First-principles data

compound & method & remark & interstitial H migration barrier [eV] \\
\hline
lattice diffusion of H in Cu & RPBE & the same calculation in r2SCAN missed its lab check & 0.31 \\